First-principles data

DD-r2SCANH with spin-orbit coupling gives CaSn2F6 (space group P-1) a DD-r²SCANH direct–fundamental gap difference Eg,dir − Eg of 0.05 eV. HSE06, on the structure from r2SCAN, of the electrons alone, at long wavelengths gives Y2Mn2O7 (space group Fd-3m) a birefringence of 0.000 and a refractive index n of 2.470. vdW-DF3-opt2 predicts that GeSiSe3 (space group P21/c) has a D_calc of 4.46 g/cc and a ΔE vs. competing phases of 23 meV atom⁻¹. r2SCAN predicts that the (11-22) surface of Nb5Ga4 (space group P63/mcm) has a vacuum work function of 4.37 eV.